- C<sub>2</sub>HfZr (P-6m2): MACE-MPA-0 (machine-learned potential) volume per atom 12.8 Å3/atom
- Al<sub>4</sub>CoRu (R-3m): DFT (PBEsol) volume per atom 15.5 Å3/atom